DFT results

| Crystal | Symmetry | System | Method | Remark | Result |
|---|---|---|---|---|---|
| manganese vanadium iodide MnVI$_4$ | Fdd2, #43 | - | DFT-HSE06 | - | HSE06 mean altermagnetic band splitting 0.045 eV |
| magnesium vanadium sulfide Mg$_2$V$_3$S$_5$ | C2/m, #12 | - | DFT-r2SCAN | - | mass density 3.62 g cm⁻³; energy relative to competing phases 42 meV atom⁻¹; cohesive energy of the solid 4.64 eV/atom |
| zirconium aluminum germanide Zr$_6$AlGe | C2/m, #12 | - | DFT-r2SCAN | - | calculated band gap 0.00 eV |
| copper aluminum phosphide Cu$_4$AlP$_2$ | P3m1, #156 | - | r2SCAN+rVV10 | - | ΔH$_f$ -0.20 eV/atom |
| Hf2Ni5N | Cmcm | - | DFT-r2SCAN | the magnetic order is undecided | net magnetization 0.13 μB per atom |
| Cs-Au-Bi compound Cs$_2$AuBi | Cmcm, #63 | - | DFT-r2SCAN | - | ΔH$_f$ -0.52 eV/atom |
| Nb-V-Ga compound NbV$_2$Ga | P4$_2$/mmc, #131 | - | DFT-r2SCAN | - | shear modulus 67 GPa; Young modulus 174 GPa |
| calcium titanium oxide Ca$_3$TiO$_5$ | P4/nmm, #129 | - | DFT-r2SCAN | - | volume 14.8 Å³ per atom |
| aluminum rhodium zirconium oxide AlRhZrO$_5$ | P2$_1$/c, #14 | - | DFT-r2SCAN | - | ΔH$_f$ -2.68 eV/atom |
| SrNi$_6$PtAl$_6$O$_{18}$ | R$\bar{3}$, #148 | (3$\bar{1}$$\bar{2}$1) surface plane | DFT-r2SCAN | - | surface energy γ 1.35 J/m^2 |
| Be$_4$P$_2$S | P4$_2$/nmc, #137 | (201) surface plane | r2SCAN+rVV10 | - | surface energy γ 0.97 J/m^2 |
| RuSbS | P2$_1$/c, #14 | (001) surface plane | r2SCAN+rVV10 | - | surface energy γ 1.43 J/m^2 |
| HfCo2Be | Fm-3m | (100) surface | DFT-r2SCAN | - | surface energy γ 2.31 J/m^2 |
| ordered BaTe$_{0.5}$Se$_{0.5}$ | R$\bar{3}$m, #166 | - | r2SCAN+rVV10 | - | incompressibility 36 GPa |
| Nb-Fe-Ru compound Nb$_2$Fe$_3$Ru | P6$_3$/mmc, #194 | - | DFT-r2SCAN | - | mass density 8.90 g cm⁻³; energy relative to competing phases 54 meV atom⁻¹; cohesive energy of the solid 5.61 eV/atom; DOS at E$_F$ 0.97 per eV per atom |
| Mg$_3$SeS$_2$ | Cc, #9 | - | DFT-r2SCAN | - | volume 23.8 Å³ per atom |